* SrNi2V2O8 (R-3, No. 148), neutral Va_Ni, calculated in a cell of 52 atoms: PBEsol+DMFT largest lasting moment of a d shell in the paramagnet 1.791 μB, largest instantaneous moment of a d shell 1.858 μB
* WMn4Ru (F-43m, No. 216): PBEsol+DMFT largest lasting moment of a d shell in the paramagnet 0.429 μB, largest instantaneous moment of a d shell 2.030 μB
* Ti2Si (I4/mcm, No. 140): PBEsol+DMFT largest lasting moment of a d shell in the paramagnet 0.089 μB, largest instantaneous moment of a d shell 1.645 μB, mass enhancement of the quasiparticles 1.171
* SrVP2O8 (C2/m, No. 12), neutral Va_Sr, calculated in a cell of 48 atoms: PBEsol+DMFT largest lasting moment of a d shell in the paramagnet 1.001 μB, largest instantaneous moment of a d shell 1.608 μB